Simulation summary

Task: estimate the r2SCAN result for NaLa5S8 (sodium lanthanum sulfide) (space group I-4, #82).
Answer: formation enthalpy -2.41 eV/atom

Task: estimate the r2SCAN result for NaPt2Ga intermetallic (space group P63/mmc, #194) (non-spin-polarized).
Answer: formation enthalpy -0.41 eV/atom

Q: What does r2SCAN give for RbNaFe2O4 (rubidium sodium iron oxide) (space group P21, #4)?
A: The formation enthalpy is -1.77 eV/atom.

Task: estimate the r2SCAN+rVV10 result for Cs2GeI4 (space group Fmm2, #42).
Answer: formation enthalpy -1.17 eV/atom

Q: What does r2SCANh give for LiInO2 (space group I41/amd)?
A: The formation enthalpy is -1.96 eV/atom.

Task: estimate the r2SCAN+rVV10 result for Be11CP6 (space group P1).
Answer: formation enthalpy -0.26 eV/atom

Q: What does r2SCAN give for AuMo2S4Br (space group Pmm2)?
A: The formation enthalpy is -0.76 eV/atom.

Experiment gives LiF (NaCl type, Fm-3m) a formation enthalpy of -147.1 kcal/mol (298 K).
Q: What does HSE06 give for lithium fluoride (space group P63/mmc, #194)?
A: The formation enthalpy is -3.02 eV/atom.